Simulation summary

2H-aluminum nitride, Ga-on-Al substitution adjacent to a Ca-on-Al substitution, charge 0, spin 1/2, about C1 symmetry, nucleus: N with 4 Al at 1.86 to 1.91 Å, 2.79 Å from the atom with the most spin by hybrid DFT (HSE06) -> isotropic ¹⁴N hyperfine coupling a 3.74 MHz, axial ¹⁴N hyperfine coupling b (A∥ = a + 2b) 3.13 MHz, quadrupole coupling eQVzz/h of ¹⁴N 0.10 MHz, net spin on the atom (in its Voronoi cell) 0.054 electrons, net s spin on the atom (in its PAW sphere) 0.002 electrons, net p spin on the atom (in its PAW sphere) 0.040 electrons
wurtzite GaN (P63mc), B on Ga's site next to Sc on Ga's site, charge +1, spin 1/2, about Cs symmetry, nucleus: N with 3 Ga at 1.94 to 1.96 Å, with the most spin by r2SCAN on HSE06 geometries (remark: in a test radical the isotropic part was over 25% off the all-electron value) -> isotropic ¹⁴N hyperfine coupling a 55.6 MHz, axial ¹⁴N hyperfine coupling b (A∥ = a + 2b) 36.3 MHz